SiGe in R-3m, ε_[11-20] = +1%, uniaxial; Tersoff (force field); E_strain 0.964 meV/atom; applied uniaxial stress (σ > 0 for tension) 1.448 GPa
MoTiN in Imma, ε_[010] = -1%, uniaxial; PET-OMAD-S (machine-learned potential); E_strain 1.225 meV/atom; applied uniaxial stress (σ > 0 for tension) -3.349 GPa